{"compound": "MgGe(BO₃)₂", "space_group": "R-3", "method": "AFQMC on cohesion (against r2SCAN)", "AFQMC correction to E_coh [eV per atom]": -0.02}